Calculated properties

Formula & Space group & Functional & Result \\
\hline
Ag2Zn2AlGaSe6 & P1 & GGA-PBEsol & bulk modulus B 62 GPa \\
In2AsP & Pmn21 & GLLB-SC & theoretical electronic band gap 0.59 eV \\